First-principles data

According to r2SCAN+rVV10, iridium substituting for bismuth in BiSbTe<sub>3</sub> (P2/m) (chemically ordered alloy) has an iridium Bader net charge at a total defect charge of 0 of -0.21 e.
According to r2SCAN on r2SCAN+rVV10 geometries, a C atom (in C2H5S; bonded to 2 H, C and S) of reacted EtSH (split into C2H5S (on Al) and H (on O)) on bare alpha-Al<sub>2</sub>O<sub>3</sub> (1-102) (adsorption density 0.82 nm⁻²) (remark: other products may be lower) has a Bader effective charge of carbon in the ground state of -0.03 e, a Bader charge on C in the core-hole state, including the charge of the hole of -1.08 e and a number of electrons gained by the adsorbate on core-hole formation from Bader analysis, which overestimates the charge transfer of 0.15.
According to rev-vdW-DF2, RhCl₃ adsorbed on the CH₃CH(CH₂)CH₃-precovered (3.0 nm⁻²), Al/Rh-terminated RhAl(110) surface (lateral cell area: 1.01 nm²) (remark: the layer rearranges into a higher form than its reference, and a lower one may exist; an adsorbed state may be short-lived; it may split as it lands) has a shortest Rh-Al distance (adsorbate Rh, surface Al) of 2.46 Å, a shortest Rh_ads–Rh_surf distance of 2.86 Å, a shortest Cl-Rh distance (adsorbate Cl, surface Rh) of 2.40 Å and a longest Rh–Cl bond in the adsorbed species of 2.39 Å.
According to DFT-HSE06, a pair made of a nitrogen-on-boron antisite defect and a nitrogen-on-boron antisite defect in h-boron nitride (at the measured lattice, charge -1, spin 1/2, about C1 symmetry, nucleus: B with 3 N at 1.46 to 1.49 Å, 2.5 Å from the atom with the most spin) (remark: a lower, rearranged state exists) has a ¹¹B quadrupolar coupling constant C<sub>Q</sub> of 2.97 MHz, a quadrupolar asymmetry parameter η<sub>Q</sub> of 0.10, a local spin population from Voronoi analysis of 0.014 electrons, an atomic s spin population ρ<sub>s</sub> (PAW sphere) of 0.002 electrons and a p-projected spin magnetization within the atom's PAW sphere of 0.007 electrons.
According to optB88-vdW//rev-vdW-DF2, the reaction Ru(acac)2(CO)2* + O* → Ru(acac)(CO)2* + CH3C(O)2CHC(CH3)O* on Ru(0001) precovered with 7.5 O per nm² (1.59 nm² cell, acac: acetylacetonate) (remark: the same calculation in rev-vdW-DF2 missed its lab check on clean surfaces' barriers; the barrier may be too low, as DFT didn't follow the whole path; DFT didn't follow the whole path) has an activation energy relative to the separately adsorbed reactants of 2.30 eV.
According to DFT-r2SCAN, interstitial sulfur (S<sub>i</sub>) diffusion in CuAu-type GaInAs<sub>2</sub> (an ordered alloy, path: the lowest for long-range travel within one plane, charge 0) (remark: a rival form or path lies close; not checked against measurements) has a pressure derivative of the migration barrier, dE_m/dP of 3.0 Å³, a strain derivative of the migration barrier for biaxial strain in the (001) plane (tensile positive) of -72 meV/%, a (∂E<sub>m</sub>/∂ε)_min over orientations, uniaxial stress along [100] in the tetragonal setting, tension positive of -84 meV/% and a maximum strain derivative of the migration barrier over orientations, for tensile strain under uniaxial stress along [100] of the tetragonal cell of 13 meV/%.
At the B3LYP-D4/C-PCM level, the first transition state of Si-O bond scission in SiF<sub>3</sub>-OSi(OH)<sub>3</sub> (cluster model of SiO<sub>2</sub>) by acid hydrolysis with H<sub>3</sub>O⁺ in water (1 further explicit water, etchant at 1 mol/L, associative path; at this point: Si-O forms) shows a Si–O(leaving group) distance of 1.587 Å, an imaginary-mode frequency ν<sub>i</sub> (magnitude) of 44 cm-1, a d(Si–O) of the forming bond of 2.609 Å and an attack angle relative to the bond to the leaving group of 77 degrees.
According to RPBE//rev-vdW-DF2, the bond-breaking step N<sub>2</sub>O* → N<sub>2</sub>* + O* on oxygen-precovered molybdenum (110), 10.7 O nm⁻² (surface cell area 1.12 nm²) (remark: the layer has a lower arrangement that the search missed; the layer rearranges into a higher form than its reference, and a lower one may exist) has an activation barrier for the back reaction starting from separately adsorbed products of 3.53 eV and an apparent activation energy relative to the gas-phase reactant of -0.38 eV.
According to r2SCAN+rVV10, a Si atom (bonded to C and 3 Cl) of intact adsorbed SiMeCl3 on pristine Rh(111) (adsorption density 1.01 nm⁻²) (remark: at best metastable, as a reacted form is lower) has a Si–C bond length of 1.83 Å, a minimum Si–Cl bond length of 2.03 Å, a d<sub>max</sub>(Si–Cl) of 2.07 Å and a vertical position with respect to the top non-H surface atom prior to adsorption of 3.6 Å.
At the RPBE//rev-vdW-DF2 level, atomic Cl adsorbed on Si-terminated NiSi2(111) precovered with 13.0 Si per nm² (1.15 nm² cell) (remark: the same calculation in rev-vdW-DF2 missed its lab check on clean surfaces) shows a chemisorption or physisorption energy (negative if bound) of -3.14 eV and a change in adsorbate binding energy from the clean surface (positive = weakened, negative = strengthened) of 0.08 eV.
According to PBEsol on HSE06 geometries, palladium substituting for zinc in wurtzite zinc oxide (P6<sub>3</sub>mc) (charge -1, spin 1/2, about Cs symmetry, nucleus: Zn with 4 O at 1.95 to 1.98 Å, 2.96 Å from the atom with the most spin, mean of 2 alike) has a ⁶⁷Zn quadrupolar coupling constant C<sub>Q</sub> of -5.95 MHz and a local spin population from Voronoi analysis of 0.014 electrons.
At the DD-PBE0 + transition-state theory with r2SCAN prefactors level, interstitial H in amorphous In-Ti oxide (In:Ti = 5:1) (mean over samples) (remark: a learned potential made the glass; the activation energy is too high, to judge by measurements on In-Ga-Zn oxides) shows an activation energy of the defect diffusion coefficient, charge +1, 100–400 °C of 1.29 eV.
At the DFT-r2SCAN level, NbN (Fm-3m) (in compression along [110], other stresses relaxed) (remark: in r2SCAN the structure is unstable, or nearly so, even before it's strained) shows an E (small strain) of 223 GPa.
At the DFT-PBEsol level, the band of the skeletal bend at CH bonded to two C and Hf (mixed with the bend of CH bonded to two C and Hf; the highest in wavenumber of 3 such; 2 modes per cell) at the reacting site after the step Si-H* + Hf(MeCp)2Me(OMe) → Si-Hf(MeCp)2(OMe)* + CH4 on Si(100)-(2×1), with one H on each dimer atom (1.2 nm² cell) (remark: the product may have lower forms) shows an intensity-weighted mean harmonic frequency of 832 cm-1.
At the DD-PBE0 on HSE06 geometries level, Nb on Hf's site next to a vacancy of O in monoclinic HfO2 (P21/c) (charge -1, spin 1, on the O site with 4 Hf at a mean 2.20 Å, about C1 symmetry, nucleus: Nb with 6 O at 2.12 to 2.26 Å, part of the defect and with the most spin) (remark: transition-metal guests' couplings missed their lab check; the orbital term is left out, and may be large) shows an anisotropic hyperfine constant b of ⁹³Nb (A∥ = a + 2b) of 24.4 MHz.
At the DFT-HSE06 level, lead substituting for gallium in alpha-gallium nitride (charge 0, spin 1/2, about C3v symmetry, nucleus: N with 3 Ga at 1.92 to 1.93 Å and 1 Pb at 2.23 Å, 3.66 Å from the atom with the most spin, mean of 3 alike) shows a smallest-magnitude principal value of the ¹⁴N hyperfine tensor of 43.8 MHz, a ¹⁴N A-tensor eigenvalue of intermediate magnitude of 43.9 MHz, a largest-magnitude principal value of the ¹⁴N hyperfine tensor of 70.3 MHz and a part of the ¹⁴N hyperfine constant a<sub>iso</sub> due to core-electron spin polarization of -8.25 MHz.
According to PBE0-D3(BJ)/SMD//B3LYP-D4, the Si-Si oxidation step for SiGe in aqueous H<sub>2</sub>O<sub>2</sub> (cluster model: Si(OH)<sub>3</sub>-Si(GeH<sub>3</sub>)<sub>3</sub>) (1 M etchant, +3 explicit H2O, multi-step oxidation) (remark: this method missed its lab check) has a Gibbs free energy of activation ΔG‡ at 25 °C for the greatest climb from the reactants or any previously reached minimum of 83.0 kJ mol⁻¹ and a log₁₀(k<sub>TST</sub>/s⁻¹) per bond (25 °C, [etchant] = 1 M) of -1.7.
At the PBEsol on r2SCAN geometries level, an excess La atom in non-crystalline MgSiO<sub>3</sub> (lowest-energy site per supercell, averaged over supercells) (remark: not checked against measurements; a learned potential made the glass; charge or spin leaves the guest in some cells; inside a band) shows a (+1/0) level relative to the valence band maximum of 3.82 eV.
According to rev-vdW-DF2, the reaction Co(iPr-amd)2* → Co(iPr-amd)* + iPr-amd* on Co/Si-terminated CoSi(100) (iPr-amd: N,N'-diisopropylacetamidinate) (remark: this method missed its lab check; close to its periodic image, so may depend on the cell's size; no saddle was found on the path) has a forward barrier on the proposed reaction coordinate, measured from the adsorbed reactant of 0.00 eV and an apparent activation energy along the proposed path, relative to the reactant in the gas phase of -4.35 eV.
At the r2SCAN on HSE06 geometries level, molybdenum substituting for aluminum in w-aluminum nitride (charge -1, spin 2, about C1 symmetry, nucleus: N with 3 Al at 1.82 to 1.84 Å and 1 Mo at 2.18 Å, 2.18 Å from the atom with the most spin) (remark: in a test radical the isotropic part was over 25% off the all-electron value) shows an isotropic hyperfine parameter A<sub>iso</sub> of ¹⁴N of 3.19 MHz and a dipolar hyperfine coupling T of ¹⁴N (A∥ = A<sub>iso</sub> + 2T) of -0.41 MHz.
According to ωB97M-V/SMD//B3LYP-D4, H<sub>3</sub>PO<sub>4</sub>-induced Si–O scission of SiF<sub>3</sub>-OSi(NH<sub>2</sub>)<sub>3</sub> (SiON cluster model) in water (associative pathway, 3 additional explicit waters, etchant concentration 1 mol/L) (remark: this method missed its lab check) has a Gibbs free energy of activation ΔG‡ at 25 °C for the greatest climb from the reactants or any previously reached minimum of 25.7 kJ mol⁻¹ and a log₁₀(k<sub>TST</sub>/s⁻¹) per bond (25 °C, [etchant] = 1 M) of 8.3.
At the r2SCAN+rVV10 level, ZrO<sub>2</sub> with the monoclinic P21/c structure and dual cation substitution by Ca (6.25%) and Mo (6.25%) (σ = 0, single SQS configuration, Zr<sub>28</sub>Ca<sub>2</sub>Mo<sub>2</sub>O<sub>64</sub>) (remark: not checked against measurements) shows a B<sub>H</sub> of 149 GPa and a shear modulus G (VRH) of 85 GPa.
At the HSE06 (relaxed in HSE06) level, interstitial Cl in amorphous In-Ga-Zn-O with an In:Ga:Zn atomic ratio of 4:1:1 (at a site where it rests at charge -1 as a chloride ion, with Cl bonded to In at 2.60 Å, In at 2.77 Å, In at 2.85 Å, In at 2.87 Å, Fermi level at the conduction band minimum, against ½Cl2) (remark: a learned potential made the glass; not checked against measurements; one site in one model) shows an E<sub>form</sub>, charge state -1 of -0.26 eV.
At the r2SCAN molecular dynamics level, a primary W recoil in WS<sub>2</sub> (tungsten disulfide) (2H polytype, 6-fold S-coordinated, 150-atom supercell at 0 K, r2SCAN+rVV10 lattice constants, recoil along [-0.32 1 -0.68 -0.47], 16° from the nearest bond direction, impact parameter 0.7 Å to the S atom 2.3 Å ahead, single trajectory at a 18.8 eV recoil) shows a PE at 92.91 fs, referenced to the perfect lattice of 13.31 eV, a PE at 139.53 fs, referenced to the perfect lattice of 15.17 eV, a PE at 213.15 fs, referenced to the perfect lattice of 14.11 eV, a PE at 314.17 fs, referenced to the perfect lattice of 13.86 eV, a PE at 473.04 fs, referenced to the perfect lattice of 13.30 eV and a PE at 706.6 fs, referenced to the perfect lattice of 12.36 eV.